DFT results

formula  symmetry  functional  remark  formation energy [eV/atom]
CrCo5  P4/mmm, #123  PBEsol  -  0.0
MnPdGa2  P4/mmm, #123  LDA  not the ground state; doubtful: it includes the strain energy of another functional's geometry  -0.3
BaNdV2O5  P4/mmm, #123  MS-B86bl  doubtful: it includes the strain energy of another functional's geometry  -2.5
Hf2Pt2Se5Te3  Pm, #6  r2SCAN+rVV10  doubtful: it includes the strain energy of another functional's geometry  -0.8